Calculations on valence-band holes in BaIrIn<sub>4</sub> (Pmma, orthorhombic) with HSE06 with spin–orbit coupling yield a highest power factor over relaxation time (600 K) of 2.6 ×10¹⁰ W/(m K² s). With r2SCAN with spin–orbit coupling, we obtain for valence-band holes in cobalt phosphosulphide (CoPS) (Pbca, orthorhombic) (remark: The undoped crystal's own electrons and holes change the coefficient by 10 μV/K or more up to 10¹⁸ per cm³ at 900 K, and the second set's often at heavier doping and lower temperature too. Those values hang on the gap, and on giving electrons and holes the same relaxation time. r2SCAN usually makes a gap too narrow. HSE06 gives these bands a gap of 1.88 eV) a highest power factor over relaxation time (600 K) of 32 ×10¹⁰ W/(m K² s) and a highest power factor over relaxation time (900 K) of 48 ×10¹⁰ W/(m K² s). With HSE06 with spin–orbit coupling, we obtain for electron carriers in ordered Mg<sub>0.2</sub>Zn<sub>0.8</sub>S (P3m1, trigonal) a highest power factor over relaxation time (300 K) of 1.7 ×10¹⁰ W/(m K² s), a highest power factor over relaxation time (600 K) of 4.3 ×10¹⁰ W/(m K² s) and a highest power factor over relaxation time (900 K) of 8.3 ×10¹⁰ W/(m K² s). With r2SCAN with spin–orbit coupling, we obtain for valence-band holes in lithium aluminium chloride (LiAlCl<sub>4</sub>) (P2<sub>1</sub>/c, monoclinic) (remark: The holes are so heavy that they may hop rather than move in bands, which the calculation assumes) a highest power factor over relaxation time (300 K) of 6.6 ×10¹⁰ W/(m K² s), a highest power factor over relaxation time (600 K) of 7.5 ×10¹⁰ W/(m K² s) and a highest power factor over relaxation time (900 K) of 7.5 ×10¹⁰ W/(m K² s).